Computed values

| Crystal | Space group | Case | Theory | Remark | Result |
|---|---|---|---|---|---|
| cesium yttrium telluride (CsYTe2) | R3m | - | PET-OMat-S+D3(BJ) (machine-learned potential) | - | lowest Γ-point phonon frequency excluding acoustic modes (imaginary reported as negative) 53.69 cm⁻¹; mean phonon thermal conductivity κph at a temperature of 300 K 1.823 W/mK; phonon thermal conductivity κph in the plane normal to c at 300 K 2.043 W/mK; c-axis component of the lattice thermal conductivity tensor at 300 K 1.383 W/mK; direction-averaged lattice contribution to the thermal conductivity at 300 K with every element isotopically pure 1.829 W/mK |
| Nb-V-Au compound NbVAu8 | Cmmm | - | WC | - | N(E) within ~0.2 eV of EF 0.546 states/eV per atom; spin polarization around the Fermi energy -6.63 %; largest on-site spin moment 1.282 μB |
| Ca6S5Se | C2/m | -3% uniaxial strain along [100] | HISS | - | calculated band gap 3.62 eV |
| Sc2SSeTe | P2_1/m | - | HSE06+D3(BJ) | - | CBM effective mass 0.67 m0 |
| YRh2GeAs | I4mm | - | MACE-MPA-0 (machine-learned potential) | - | E_form -0.90 eV atom⁻¹ |
| Ni-Al-Ga compound NiAlGa | Amm2 | - | HSE | - | volume 14.9 A^3/atom |
| ordered BeSe0.4Te0.6 | I-4m2 | - | PBEsol+D3(BJ) | - | CBM effective mass 0.39 m0 |
| cesium bismuth fluoride (CsBi2F7) | Cmmm | - | PET-MAD-S 1.6 (machine-learned potential) | - | E_form -2.72 eV atom⁻¹ |
| ZrPd2Zn3 | P4mm | on the lattice of TiPd2Zn3 | rVV10 | - | N(E) within ~0.2 eV of EF 0.609 states/eV per atom |
| BAl4Sb3As2 | R3m | - | r²SCAN | - | crystal density 4.196 g/cc; average nearest-neighbor distance ⟨dNN⟩ 2.455 Å; a-axis lattice constant 4.131 Å; unit-cell edge length c 50.92 Å; ⟨d⟩ from the B site to its 4 NNs 2.368 Å |
| Rb2LiTeH | P4/mmm | - | mTASK | - | calculated band gap 3.35 eV |
| ordered In0.4Al0.6N | R-3m | - | r²SCAN | - | E_form -0.69 eV atom⁻¹ |
| GeSnS3Te | P3m1 | -0.5% biaxial strain in the (0001) plane | rVV10 | - | calculated band gap 0.00 eV |
| Al2BAs3 | I-4m2 | - | rSCAN | - | volume 19.7 A^3/atom |
| Sr3BN3 | P4/mmm | on the lattice of Ca3BN3 | r²SCAN0 | - | calculated band gap 2.29 eV |
| Au-Pd-In compound AuPd4In | P3m1 | - | r²SCAN+SOC | - | calculated band gap 0.00 eV |
| In-Sn compound In2Sn | P6_3/mmc | - | TM | - | E_form -0.02 eV atom⁻¹ |
| manganese aluminum germanide (Mn2AlGe) | I4mm | +1% uniaxial strain along [110] | GGA-PBEsol | - | Fermi velocity averaged over the Fermi surface 1.998 10⁵ m/s; energy relative to the unstrained structure 1.025 meV atom⁻¹; uniaxial tensile stress (negative in compression) 2.514 GPa |
| Ta-Cu compound TaCu3 | Pm-3m | on the lattice of VCu3 | r²SCAN | - | N(E) within ~0.2 eV of EF 1.333 states/eV per atom; Fermi velocity averaged over the Fermi surface 2.579 10⁵ m/s |
| Ti2CuGe | P4/mmm | -0.5% biaxial strain in the (001) plane | r²SCAN | - | a-axis lattice constant 3.919 Å; unit-cell edge length c 3.811 Å; crystal density 6.579 g/cc; average nearest-neighbor distance ⟨dNN⟩ 2.733 Å; distance from titanium to the closest atom in its first coordination shell 2.733 Å; longest Ti bond length in the first coordination shell 2.771 Å |
| Hg2SeTe | R3m | - | sX-LDA | - | calculated band gap 0.00 eV |
| copper mercury lead telluride (Cu2HgPbTe4) | I-42m | - | r²SCAN+SOC | - | volume 31.0 A^3/atom |
| calcium strontium antimonide (CaSr2Sb2) | P-3m1 | - | DFT-LDA | without LO-TO splitting | highest optical phonon frequency at Γ 149 cm⁻¹ |
| PbSb2O6-type calcium metaantimonate | P-31m | -1.5% biaxial strain in the (0001) plane | HSE06@PBE | - | calculated lowest direct band-gap energy E_dir 5.225 eV |